DFT results

Within PBE+D3, Cu2In2STeSe2 (space group C2) (remark: doubtful: it includes the strain energy of another functional's geometry) is found to have an enthalpy of mixing ΔH_mix from the C2 end members Cu₂In₂SSe₃ and Cu₂In₂STe₃ of 3.634 meV per atom.